First-principles data

Within r2SCAN+rVV10, NiAs-type ScTe is found to have a Debye temperature derived from elastic moduli of 296.1 K.
Within DFT-HSE06, Ag₄Bi (C2/m) is found to have a Debye temperature derived from elastic moduli of 147.7 K.